DFT results

formula & space group & method & result \\
\hline
Fe$_4$Ta & I4/m, tetragonal & r2SCAN & sizes of spin moments (with spin-orbit coupling, Ta) 0.59 μB; sizes of spin moments (with spin-orbit coupling, Fe) 2.51 μB; net spin moment (with spin-orbit coupling) 8.56 μB per formula unit \\
Ag$_3$Br$_6$Cl$_2$Np & C2/m, monoclinic & r2SCAN+rVV10 & sizes of spin moments (with spin-orbit coupling, Np) 2.80 μB; net spin moment (with spin-orbit coupling) 2.62 μB per formula unit \\
Al$_2$FeHf$_6$ & P$\bar{6}$2m, hexagonal & r2SCAN & sizes of spin moments (with spin-orbit coupling, Fe) 1.26 μB \\
PuCuPF & P4/nmm & r2SCAN & sizes of spin moments (with spin-orbit coupling, Pu) 4.40 μB; net spin moment (with spin-orbit coupling) 4.85 μB per formula unit \\
IrNiO$_6$Zn$_2$ & P2$_1$/c, monoclinic & r2SCAN+U & sizes of spin moments (with spin-orbit coupling, Ni) 1.64 μB; sizes of spin moments (with spin-orbit coupling, Ir) 0.89 μB \\
MgNi$_2$O$_6$Te & P2$_1$/c, monoclinic & r2SCAN+U & sizes of spin moments (with spin-orbit coupling, Ni) 1.68 μB \\
AmBr$_6$Na$_3$ & R3, rhombohedral & r2SCAN+rVV10 & sizes of spin moments (with spin-orbit coupling, Am) 5.67 μB; net spin moment (with spin-orbit coupling) 5.85 μB per formula unit \\
Fe$_2$Pt$_8$V & C2/m, monoclinic & r2SCAN & sizes of spin moments (with spin-orbit coupling, V) 1.56 μB; sizes of spin moments (with spin-orbit coupling, Fe) 3.40 μB; net spin moment (with spin-orbit coupling) 6.54 μB per formula unit \\